Formula & Case & Functional & ω$_E$ (stiffest axis, all other atoms clamped) [1/cm] & Einstein wavenumber along the intermediate principal axis (all other atoms fixed) [1/cm] & Single-atom vibrational frequency in the softest direction with all other atoms frozen [1/cm] \\
\hline
wurtzite gallium nitride & Li–P defect pair (LiGa–PN), charge -2, C3v symmetry, atom: the defect's Li, with 3 N and 1 P as neighbours & r²SCAN & 538 & 495 & 489 \\